Task: estimate the HSE06-D3(BJ)//r2SCAN+rVV10 result for the etch step (*Si)(*SiH)2SiH + H(g) → (*SiH)2SiH2 + *Si• (H• breaking the Si-Si back bond) on H-terminated Si(110) (one H per surface Si atom) (1.25 nm² supercell) (remark: its k-points omit Γ, so the gap may be too wide).
Answer: calculated HOMO–LUMO gap of the thin slab before the step, including surface states 2.51 eV, highest occupied level of the slab relative to the vacuum level before reaction -5.54 eV, pre-reaction lowest unoccupied energy level of the slab with respect to vacuum -3.03 eV and calculated E_gap (thin slab, incl. surface states, products adsorbed) 1.48 eV

Q: What does r2SCAN+rVV10 give for the reaction O-[C6H15Si]* + HfCp(NMe2)3 → O-Hf(C5H5)(NMe2)2* + [C6H15Si]NMe2 (HfCp(NMe2)3 = (cyclopentadienyl)tris(dimethylamido)hafnium) at a full inhibitor layer of butyl(dimethylamino)dimethylsilane (bound by SiMe2(nBu)(NMe2) + H* → SiC6H15* + C2H7N; 2.5 per nm²), less one molecule per cell, on amorphous HfO2 with 6.7 OH per nm² (1.19 nm² cell) (remark: not checked against measurements; from a constrained structure, not a true saddle; one patch of a glass that a learned potential made)?
A: The apparent activation energy relative to the separated reactants is 2.70 eV and the Ea from the adsorbed state is 3.66 eV.